Calculations on tricobalt nitride (Co₃N) (P6̄m2) with LDA yield a net spin moment of 0.84 μB per atom.

Calculations on VSnO2 (R-3m) with HSE06 yield a net spin moment of 0.49 μB per atom.

Calculations on FeCo₄Pd (P2/m) with r²SCAN yield a net spin moment of 1.80 μB per atom.

With PBEsol, we obtain for Co₄FeNi₃ (Im3̄m) a net spin moment of 1.39 μB per atom.

Calculations on IrCoNi2Si2 (P4mm) (on the lattice of IrPdNi2Si2) with LDA yield a net spin moment of 0.12 μB per atom.

With PBEsol, we obtain for Ta₂CrMn₃ (R3̄m) a net spin moment of 0.42 μB per atom.

Calculations on VCu₃ (Pm3̄m) with optB88-vdW yield a net spin moment of 0.77 μB per atom.

With PBEsol, we obtain for MnGaF6 (R-3) a net spin moment of 0.50 μB per atom.